First-principles data

Within r2SCAN+rVV10, an isolated slab with 5 metal-atom layers built from bulk ferroelectric Pca21 Hf₀.₅Zr₀.₅O₂ in the (111) orientation (polar axis: c, ordering: alternate Hf and Zr planes, adsorbates: none) (remark: the same calculation in HSE06 missed its lab check; the k-mesh can miss a band edge) is found to have an IP (bulk VBM, P⁺ surface) of 6.35 eV and an ionization energy from the bulk VBM at the negative polar surface of 8.26 eV.
an isolated slab with 8 metal-atom layers built from bulk ferroelectric Pca21 ZrO₂ in the (011) orientation (1 by 2 cell, polar axis c, positive face gains 1 F⁻ and negative face has as many O swapped out for F per 76 Å² cell) was studied in r2SCAN+rVV10 (remark: not checked against measurements; it may have no barrier to the lower form; only metastable; the k-mesh can miss a band edge), where its ionization energy at the positive polar face equals 7.31 eV, its ionisation energy at the polarisation's negative face equals 7.12 eV, its electron affinity of the positive polar surface equals 3.39 eV, its electron affinity of the negative polar surface equals 3.20 eV and its theoretical band gap (counting any surface states) equals 3.92 eV.
an isolated slab with 6 metal-atom layers built from bulk ferroelectric Pca21 HfO₂ in the (010) orientation (polar c axis, 2 O replaced with F (2 F per O) on each face of a 26 Å² surface cell) was studied in HSE06 on r2SCAN+rVV10 geometries (remark: not checked against measurements; the k-mesh can miss a band edge), where its two-surface average ionization energy (IE) equals 8.34 eV, its E_vac − E_CBM averaged over both faces equals 2.41 eV and its theoretical band gap (counting any surface states) equals 5.92 eV.